gas-phase dissociative electron attachment e⁻ + SiMe3(OPh) → SiMe3 + OPh⁻ by ωB97M-V//ωB97X-D3(BJ) (remark: not checked against measurements) => thermochemical onset at 0 K 2.21 eV
low-density amorphous structure of InGaZnO4 at 5.53 grams per cubic centimetre, In atom (neighbours O at 2.07, 2.12, 2.18 and 2.34 Å; nearest metal Ga at 3.28 Å; 2.12 Å from the defect) with the most spin in its sphere at an O vacancy holding one H (charge 0; as H on metal; the missing O was bonded to 4 In; nearest metals In at 2.1 Å, In at 2.2 Å, In at 2.6 Å, In at 2.7 Å and Ga at 3.6 Å) by HSE06 on r2SCAN geometries (remark: a learned potential made the glass; this form is never the stable one in HSE06) => s-orbital spin population in the atom's PAW sphere 0.104 electrons, p-orbital spin population in the atom's PAW sphere 0.084 electrons, net spin of d character in the atom's projector augmented-wave sphere 0.009 electrons
atomic Cl adsorbed on Al-terminated θ-CuAl2(001) by rev-vdW-DF2 (remark: this method missed its lab check on binding energies) => free energy of adsorption with harmonic vibrational contributions at 200 °C and 10 Pa -2.95 eV, free energy of adsorption with harmonic vibrational contributions at 300 °C and 10 Pa -2.75 eV, free energy of adsorption with harmonic vibrational contributions at 400 °C and 10 Pa -2.56 eV
bare Ru(0001), reaction [C4H9S]* + Ta(NMe2)5 → NMe2* + [C4H9S]Ta(NMe2)4 (Ta(NMe2)5 = pentakis(dimethylamido)tantalum) at a full inhibitor layer of butanethiol (bound by BuSH → C4H9S* + ½ H2; 5.7 per nm²), less one molecule per cell,, 1.57 nm² cell, gas at 10 Pa by transition-state theory on rev-vdW-DF2//r2SCAN+rVV10 (remark: not checked against measurements; a structure isn't fully relaxed; an inhibitor lifts off the surface, over an unknown barrier; from a constrained structure, not a true saddle; the final products' energy is unknown; with estimated vibrations) => log10 of the net rate per site in s⁻¹ at 150 °C, ignoring competing reactions -77.0, log10 of the net rate per site in s⁻¹ at 250 °C, ignoring competing reactions -63.6, log10 of the net rate per site in s⁻¹ at 350 °C, ignoring competing reactions -54.4
gas-phase reaction TaCp(CO)4 → TaCp(CO)3 + CO by RPBE//PBE0-D3(BJ) (remark: not checked against measurements; a ground state's spin is unsure) => 298 K enthalpy of reaction 192.2 kJ/mol
gas-phase dissociation LaCl3(OMe2) → LaCl2(OMe2) + Cl by B2GP-PLYP-D3(BJ)//ωB97X-D3(BJ) (remark: not checked against measurements) => bond dissociation energy at 0 K 5.58 eV
amorphous HfO2 with 6.7 OH/nm², reaction O-[C3H9Si]* + HfCpCl3 → O-Hf(C5H5)Cl2* + [C3H9Si]Cl (HfCpCl3 = trichloro(cyclopentadienyl)hafnium) at a full inhibitor layer of (dimethylamino)trimethylsilane (bound by SiMe3(NMe2) + H* → SiC3H9* + C2H7N; 2.5 per nm²), supercell area of 1.19 nm² by r2SCAN+rVV10 (remark: not checked against measurements; one patch of a glass that a learned potential made) => reaction energy between isolated reactants and isolated products 0.38 eV
the reaction CH3N* → CH3* + N* on Si-terminated NbSi2(10-12) by optB88-vdW//rev-vdW-DF2 (remark: the same calculation in rev-vdW-DF2 missed its lab check; the surface itself rearranges) => activation energy from the adsorbed reactant 1.77 eV
gas-phase reaction SbMe2(OMe) → SbMe2 + OMe by a collision-limit estimate on PBE0-D3(BJ) (remark: not checked against measurements) => maximum possible log10 k∞ at 200 °C, k∞ in s⁻¹ -11.8, maximum possible log10 k∞ at 300 °C, k∞ in s⁻¹ -6.6, maximum possible log10 k∞ at 400 °C, k∞ in s⁻¹ -2.9
fragmentation pathway [RhCl(CO)2]⁺ → Rh(CO)2 + [Cl]⁺ (gas phase) by ωB97M-V//ωB97X-D3(BJ) (remark: not checked against measurements) => energy of dissociation at 0 K 7.49 eV
4H-silicon carbide, Cd-for-Si substitution, Si_h site, net magnetic moment 2 μB when the charge is 0 and 1 μB when it is -1 by HSE06 (remark: such energies were too low in their lab check) => E_em for electron capture at q = 0 (vertical, if radiative) 1.90 eV, vertical photoionization energy for electron emission from charge state -1 2.49 eV, classical (Franck-Condon) emission energy for radiative hole capture at charge -1 0.65 eV, vertical absorption energy for exciting a valence band electron to the defect at charge 0 1.24 eV
the gas-phase reaction HfCpCl3 + B(OH)(OSiH3)2 → Hf(OB(OSiH3)2)Cl3 + CpH, second reactant: a molecular model of boron's hydroxyl; surface modeled: silica by transition-state theory with Eckart tunneling on r2SCAN-D4//ωB97X-D3(BJ) (remark: not checked against measurements; another of the model's groups binds in the highest saddle, which may lie too low; part of the path wasn't followed, so the barrier may be higher) => base-10 logarithm of the limiting high-pressure rate constant k_∞ in cm³ molecule⁻¹ s⁻¹ at 100 °C -24.7, base-10 logarithm of the limiting high-pressure rate constant k_∞ in cm³ molecule⁻¹ s⁻¹ at 200 °C -23.1, base-10 logarithm of the limiting high-pressure rate constant k_∞ in cm³ molecule⁻¹ s⁻¹ at 300 °C -22.0, base-10 logarithm of the limiting high-pressure rate constant k_∞ in cm³ molecule⁻¹ s⁻¹ at 400 °C -21.2
Cu(100) (clean surface), ordered monolayer of the thiol C12H26S (R-SH → RS* + ½ H2, R = dodecyl) by optB88-vdW on rev-vdW-DF2 geometries (remark: this kind of calculation missed its lab check; without the metal adatoms that real thiolates bind) => packing density with the lowest energy per molecule among 3.94, 4.51 and 5.26 3.94 molecules/nm²
aqueous cleavage of the Si-O bond of Si(OH)-O at a corner of the cage Si4O6, whose other corners bear H (a cluster model of SiO2) by water, associative reaction in pure water with 3 more waters included explicitly by LC-ωPBE-D3(BJ)/SMD//B3LYP-D4 (remark: this method missed its lab check; in ωB97M-V/SMD it lies below a neighboring minimum, so is no barrier from that side) => Gibbs free energy of the second transition state (H transfer) relative to the separated reactants at 25 °C 37.6 kJ/mol
amorphous In-Ga-Zn oxide (In:Ga:Zn = 5:1:6), O atom (bonded to 2 In and 1 Zn; to 4 In without the defect; 2.53 Å from the defect) at interstitial H (charge -1; as H on metal; nearest metals In at 1.9 Å, In at 1.9 Å, In at 2.8 Å, Zn at 3.0 Å and Zn at 3.2 Å) by LAK on r2SCAN geometries (remark: such values missed their lab check; a learned potential made the glass; usually not the lowest form at this charge) => ¹⁷O quadrupolar coupling constant C_Q -4.04 MHz
Si-transfer step from adsorbed SiN(CH3)2 to the Mo(321) surface, SiN(CH3)2* → N(CH3)2* + Si* by harmonic transition-state theory on RPBE//rev-vdW-DF2 => 200 °C forward rate constant, log10(k/s⁻¹) 9.2, 300 °C forward rate constant, log10(k/s⁻¹) 9.9, 400 °C forward rate constant, log10(k/s⁻¹) 10.4, log10 of the reverse reaction rate per site in s⁻¹ at unit coverages and 300 °C 1.8
amorphous Ta2O5 with 4.7 OH per nm², bis(ethylcyclopentadienyl)ruthenium adsorbed on a full inhibitor layer of butylphosphonic acid (bound by BuPO3H2 + OH* → PC4H10O3* + H2O; 4.7 per nm²), 1.27 nm² cell by optB88-vdW//r2SCAN+rVV10 (remark: not checked against measurements; one patch of a glass that a learned potential made; the slab has a lower form) => energy of molecular adsorption, with negative values meaning bound -0.95 eV
gas-phase reaction AlMe2(nBu) → AlHMe2 + C4H8, C4H8: 1-butene by CCSD(T)//PBE0-D3(BJ) (remark: the same calculation in ωB97M-V missed its lab check) => one-step enthalpic barrier at 298 K 121.3 kJ/mol
5-atom Ta cluster on TiN(111) terminated by a complete O layer at the positions of the next N layer, lowest-energy flat-lying configuration by r2SCAN+rVV10 (remark: an idealized termination; the flat form isn't level) => min. d(Ta–Ta), intracluster 2.44 angstrom, distance to the nearest surface O atom 1.93 angstrom, Bader charge transfer from the cluster to the support (positive when the cluster loses electrons) 4.02 e, net Hirshfeld spin moment of the cluster 0.9 μ_B, cluster–support adhesion energy, E_adh (gas-phase cluster fixed in the adsorbed geometry as reference, positive for binding) 12.31 eV
amorphous In-Ga-Sn oxide (In:Ga:Sn = 4:1:1) by r2SCAN (remark: a learned potential made the glass; not checked against measurements) => average coordination number around O atoms 3.47
Ti5Si3(0001) slab with Si/Ti termination and a CH3CH(CH3)O adsorbate layer, A = 1.44 nm² by optB88-vdW//rev-vdW-DF2 (remark: not checked against measurements; the program warned about an electronic state) => average formation energy per adsorbate at a coverage of 0.7 nm⁻², relative to gas-phase CH4, H2O and H2 -0.81 eV, average formation energy per adsorbate at a coverage of 1.4 nm⁻², relative to gas-phase CH4, H2O and H2 -0.78 eV
bare amorphous Al2O3, reaction Al* + 3 Hhfac(g) → Al vacancy holding 3 H + Al(hfac)3(g) at a top Al atom (originally bonded to 3 O), 1.11 nm² cell by RPBE//r2SCAN+rVV10 (remark: r2SCAN+rVV10 missed its lab check on which materials etch; one patch of a glass that a learned potential made) => net reaction energy per atom removed -2.87 eV
elemental silver in Fm-3m, no. 225, Ag-site Cr at the energy barrier top for 1/6[11-2] shear on (111) by r2SCAN => magnetic moment of Cr at the site nearest the fault plane 4.06 μ_B, magnetic moment of the chromium atom at a site remote from the fault plane 4.04 μ_B
cubic boron arsenide, Be-for-B substitution, q = -1, n_def = 1 × 10²⁰ cm⁻³, no scattering by free carriers by PBEsol (partly with r2SCAN force constants) + T-matrix and Boltzmann transport (remark: the same calculation in r2SCAN missed its lab check on dopants that give free carriers) => average mass-only phonon-defect scattering rate at 1.5 THz 0.00014 ns⁻¹, average mass-only phonon-defect scattering rate at 2 THz 0.00046 ns⁻¹, average mass-only phonon-defect scattering rate at 3 THz 0.0027 ns⁻¹, average mass-only phonon-defect scattering rate at 4 THz 0.014 ns⁻¹, average mass-only phonon-defect scattering rate at 6 THz 0.030 ns⁻¹, average mass-only phonon-defect scattering rate at 8 THz 0.0055 ns⁻¹
gas-phase ion-pair formation e⁻ + (SiMeCl2)2 → CH3SiClSiCl2CH3⁺ (rearranged) + Cl⁻ + e⁻, parent molecule: 1,1,2,2-tetrachloro-1,2-dimethyldisilane by B2GP-PLYP-D3(BJ)//ωB97X-D3(BJ) (remark: not checked against measurements) => thermochemical onset at 0 K 7.96 eV
amorphous In-Ga-Zn-O (In:Ga:Zn = 1:4:1), O atom (bonded to 1 In, 2 Ga and 1 Zn; 3.00 Å from the defect) at an O vacancy (charge 0; the missing O was bonded to 1 In and 2 Ga; nearest metals Ga at 1.6 Å, Ga at 1.7 Å, In at 2.0 Å, Ga at 3.0 Å and Ga at 3.3 Å) by HSE06 on r2SCAN geometries (remark: such values missed their lab check; a learned potential made the glass) => ¹⁷O quadrupolar coupling constant C_Q -3.39 MHz
Si(100)-(2×1)-H with singly H-terminated dimer atoms, reaction Si-H* + CoCp2 → Si-Co(C5H5)* + CpH (ligand exchange on a hydrogen-ended surface), surface supercell of 1.18 nm² by HSE06-D3(BJ)//r2SCAN+rVV10 (remark: not checked against measurements) => adsorption energy prior to reaction, negative for binding -0.60 eV, ΔE_rxn from the separated reactants to the separated products, at the most favourable site found 0.56 eV, reaction energy from separated reactants to adsorbed products, before desorption 0.28 eV
pair of neutral Ar and Ag atoms in vacuum, lowest potential curve found, separated-atom asymptote set to zero by scalar-relativistic Hartree-Fock (remark: not checked against measurements) => interaction energy at a separation of 0.25 Å 8930.1 eV, interaction energy at a separation of 0.3 Å 5965.5 eV, interaction energy at a separation of 0.35 Å 4085.5 eV, interaction energy at a separation of 0.4 Å 2853.2 eV, interaction energy at a separation of 0.45 Å 2060.3 eV, interaction energy at a separation of 0.5 Å 1526.3 eV
zinc-blende gallium(III) arsenide, Mg-for-Ga substitution, q = -1, no scattering by free electrons or holes by HSE06 (partly with r2SCAN force constants) + T-matrix and Boltzmann transport (remark: the same calculation in r2SCAN missed its lab check on dopants that give free carriers; the defect's scattering is probably a little low) => κ_L at 300 K with 1 × 10¹⁷ defects/cm³ 46.2 W/m·K, lattice thermal conductivity κ_L (300 K, 1e18 defects/cm³) 46.0 W/m·K, κ_lat(300 K) at a defect concentration of 1×10¹⁹ cm⁻³ 44.2 W/m·K, lattice heat conductivity for 1 × 10²⁰ defects per cubic centimetre at 300 K 33.6 W/m·K, phonon thermal conductivity at 300 K and a defect density of 1 × 10²¹ cm⁻³ 15.5 W/m·K
sublimation In2(dmae)2(Me)4(s) → In2(dmae)2(Me)4(g), molecular crystal, space group Pccn, 4 formula units per primitive cell by PBE0-D4//rev-vdW-DF2 (remark: the same calculation in rev-vdW-DF2 missed its lab check on differences between like compounds) => electronic sublimation energy (no vibrational corrections) 107.8 kJ/mol, molar enthalpy of sublimation at T = 298 K, taken as the electronic sublimation energy minus 2RT 102.9 kJ/mol, change in D4 dispersion energy on sublimation (static, gas minus crystal) 115.8 kJ/mol
Zn0.67Mg0.33O (wurtzite), Al content 4.17% of cation sites, compensating cation vacancies 2.08% of cation sites, fully relaxed, single Zn29Mg16Al2O48 SQS, single domain by LDA (remark: the same calculation in r2SCAN+rVV10 missed its lab check) => piezoelectric modulus d33 16.2 pm/V, piezoelectric modulus d31 -7.3 pm/V, piezoelectric modulus d15 -11.6 pm/V, d33,f (clamped film, along c) 7.93 pm/V
aqueous [Ru(HO2)(OH)3(H2O)2], octahedral, triplet, ligand bound by 1 O, protonated at O; ligand, in any protonation state: peroxide by ωB97M-V/SMD//B3LYP-D4 with no outer waters => Wiberg bond index (WBI) for Ru–O(ligand) 0.70, lowest Ru–OH WBI 0.63, largest Wiberg index between ruthenium and any coordinated OH⁻ 0.70, Wiberg bond order between Ru and coordinated water 0.24